- a free-standing (101) film of 8 cation layers cut from polar orthorhombic (Pca21) HfO2, polar axis c, with 3 H2O taken up on each face and 1 × (H⁺ taken off on the positive face and H⁺ added on the negative face) per 36 Å² cell: PBEsol on r2SCAN+rVV10 geometries (remark: not checked against measurements; the bare film is only metastable) cumulative H$_{2}$O adsorption energy per cell on the initially bare film (negative if energetically favoured) -9.822 eV
- substrate-free ZrO$_{2}$ film with a thickness of 6 cation layers, cut parallel to the (011) plane of the polar Pca21 crystal, P ∥ c, OH⁻(ads) on the P+ face and H⁺(ads) on the P− face, 1 of each per 38 Å² cell: PBEsol on r2SCAN+rVV10 geometries (remark: not checked against measurements; the bare film is only metastable) H$_{2}$O uptake energy of the bare film, normalised to the number of charge pairs placed on its faces (negative if favourable) -2.889 eV
- a free-standing (100) film of 8 cation layers cut from tetragonal (P42/nmc) Hf0.5Zr0.5O2, indexed on a 3.6 × 3.6 × 5.2 Å cell, Hf and Zr in alternate planes, with 3 HCl taken up on each face per 37 Å² cell: LDA on r2SCAN+rVV10 geometries (remark: not checked against measurements; the bare film is only metastable) [E(slab + n HCl) − E(bare slab) − n E(HCl)]/n -1.946 eV